zincblende silicon carbide, niobium at the carbon position, +3 charge state, Nb relaxes to an interstitial-like position next to the vacated site, phonon scattering by free carriers not included; HSE06 (partly with r²SCAN force constants) + T-matrix and Boltzmann transport (remark: the same calculation in r2SCAN missed its lab check on dopants that give free carriers; the defect's scattering is probably a little low; may not be converged in the phonon mesh; rough, as it's largely extrapolated to long waves); lattice thermal conductivity at 300 K for a defect concentration of 1 × 10²¹ cm⁻³ 54.5 W/(m K)